Relaxed structures from a DFT study of HBr adsorbed on Ge(110), with one H on each top Ge atom

They can include metastable forms and reference structures, such as a clean host or a free molecule. Learned potentials proposed many of the starting structures, and made any amorphous part.

A slab (BrGe60H25), relaxed in r2SCAN+rVV10 with the first 24 atoms held:
86
Lattice="11.9997 0 0 0 11.3135 0 0 0 27" pbc="T T F"
H 2 0.518 5
H 6 0.518 5
H 10 0.518 5
H 0 3.724 5
H 4 3.724 5
H 8 3.724 5
H 2 6.175 5
H 6 6.175 5
H 10 6.175 5
H 0 9.381 5
H 4 9.381 5
H 8 9.381 5
Ge 2 1.414 6.253
Ge 6 1.414 6.253
Ge 10 1.414 6.253
Ge 0 2.828 6.253
Ge 4 2.828 6.253
Ge 8 2.828 6.253
Ge 2 7.071 6.253
Ge 6 7.071 6.253
Ge 10 7.071 6.253
Ge 0 8.485 6.253
Ge 4 8.485 6.253
Ge 8 8.485 6.253
Ge 2 -0.001 8.234
Ge 6 -0.001 8.232
Ge 0 4.244 8.232
Ge 4 4.243 8.233
Ge 8 4.244 8.233
Ge 2.001 5.656 8.232
Ge 6 5.656 8.233
Ge 10 5.656 8.233
Ge 0 9.899 8.234
Ge 4 9.899 8.233
Ge 7.999 9.899 8.233
Ge 10 11.311 8.23
Ge 2.001 1.415 10.226
Ge 5.999 1.414 10.222
Ge 10 1.416 10.218
Ge 0.001 2.831 10.226
Ge 4 2.831 10.226
Ge 7.999 2.83 10.227
Ge 2.002 7.069 10.224
Ge 6 7.068 10.227
Ge 9.999 7.068 10.227
Ge 0 8.483 10.225
Ge 4.001 8.485 10.226
Ge 7.999 8.484 10.225
Ge 2.001 0 12.218
Ge 5.998 0.003 12.214
Ge 0.001 4.248 12.217
Ge 4.001 4.243 12.221
Ge 7.999 4.238 12.226
Ge 2.003 5.659 12.22
Ge 6.002 5.657 12.224
Ge 9.997 5.657 12.224
Ge 0.003 9.897 12.218
Ge 4.001 9.899 12.219
Ge 7.995 9.898 12.218
Ge 9.999 11.304 12.201
Ge 2.003 1.428 14.192
Ge 5.993 1.418 14.195
Ge 10.006 1.439 14.157
Ge 0.009 2.818 14.189
Ge 4.002 2.813 14.193
Ge 7.991 2.805 14.203
Ge 2.001 7.089 14.192
Ge 6.002 7.09 14.195
Ge 9.998 7.09 14.195
Ge 0 8.471 14.193
Ge 4.001 8.473 14.193
Ge 8 8.477 14.196
H 1.997 0.533 15.445
H 5.984 0.51 15.436
H 10.035 0.512 15.404
H 4.001 3.708 15.446
H 11.99 3.705 15.447
H 2 6.191 15.444
H 6.003 6.193 15.448
H 9.997 6.194 15.448
H 0 9.37 15.444
H 4 9.371 15.445
H 8 9.381 15.445
H 8.01 3.699 15.455
H 8.95 0.649 16.8
Br 8.113 0.787 17.954

A slab (BrGe60H25), relaxed in r2SCAN+rVV10 with the first 24 atoms held:
86
Lattice="11.9997 0 0 0 11.3135 0 0 0 27" pbc="T T F"
H 2 0.518 5
H 6 0.518 5
H 10 0.518 5
H 0 3.724 5
H 4 3.724 5
H 8 3.724 5
H 2 6.175 5
H 6 6.175 5
H 10 6.175 5
H 0 9.381 5
H 4 9.381 5
H 8 9.381 5
Ge 2 1.414 6.253
Ge 6 1.414 6.253
Ge 10 1.414 6.253
Ge 0 2.828 6.253
Ge 4 2.828 6.253
Ge 8 2.828 6.253
Ge 2 7.071 6.253
Ge 6 7.071 6.253
Ge 10 7.071 6.253
Ge 0 8.485 6.253
Ge 4 8.485 6.253
Ge 8 8.485 6.253
Ge 10 -0.001 8.233
Ge 0 4.243 8.234
Ge 4 4.245 8.23
Ge 8 4.244 8.231
Ge 2 5.657 8.234
Ge 6.001 5.657 8.233
Ge 10 5.657 8.234
Ge 0 9.9 8.233
Ge 4 9.9 8.233
Ge 8.001 9.9 8.233
Ge 2 11.312 8.233
Ge 6 11.312 8.233
Ge 2 1.412 10.226
Ge 6.001 1.413 10.224
Ge 10 1.412 10.226
Ge 0 2.828 10.226
Ge 4 2.827 10.217
Ge 8.001 2.828 10.221
Ge 2 7.073 10.226
Ge 6.001 7.072 10.224
Ge 10 7.071 10.226
Ge 0 8.488 10.226
Ge 4.001 8.488 10.226
Ge 8.001 8.488 10.227
Ge 2.001 0 12.222
Ge 6.001 0.005 12.224
Ge 9.999 0.001 12.223
Ge 0 4.243 12.219
Ge 4.001 4.247 12.203
Ge 8.002 4.24 12.214
Ge 1.999 5.658 12.218
Ge 6.003 5.656 12.214
Ge 10 5.657 12.219
Ge -0.001 9.901 12.221
Ge 4.003 9.901 12.222
Ge 7.998 9.899 12.223
Ge 1.998 1.431 14.194
Ge 6.007 1.434 14.199
Ge 9.999 1.432 14.195
Ge 0 2.816 14.194
Ge 4.002 2.812 14.168
Ge 8.004 2.823 14.194
Ge 1.999 7.086 14.192
Ge 5.999 7.08 14.191
Ge 10 7.084 14.193
Ge -0.001 8.47 14.192
Ge 4 8.468 14.194
Ge 7.999 8.466 14.195
H 9.999 0.535 15.447
H 0.002 3.713 15.446
H 3.995 3.74 15.407
H 7.998 3.734 15.434
H 1.999 6.191 15.446
H 5.996 6.179 15.443
H 10.001 6.188 15.446
H 0.001 9.366 15.445
H 4.005 9.363 15.448
H 7.994 9.363 15.448
H 2.012 0.541 15.451
H 5.992 0.543 15.454
H 5.374 3.704 16.9
Br 6.038 3.164 18.039
